DFT results

We ran HSE06 on a scandium-on-silicon substitution neighboring interstitial carbon in 4H-carborundum (4H polytype, charge 0, spin 1/2, on the quasi-cubic site of Si, about Cs symmetry, nucleus: Si with 4 C at 1.75 to 1.86 Å, 2.82 Å from the atom with the most spin) (remark: the isotropic part lacks core polarization) and found that its isotropic hyperfine constant a(²⁹Si) is -83.5 MHz and its axial component b of the ²⁹Si hyperfine tensor (A∥ = a + 2b) is -12.6 MHz.